First-principles data

Within r2SCAN, the (11-20) surface of KInSbH (space group R3m) (13.6 Å film) is found to have an E<sub>surf</sub> of 0.39 J/m^2.
Within LDA, tetragonal MnNi<sub>2</sub> (space group #141) is found to have an electronic DOS in a window of about ±0.4 eV centered on the Fermi energy of 1.134 states/eV per atom, a spin polarization near E<sub>F</sub> of 26.42 % and a largest on-site spin moment of 2.900 μ_B.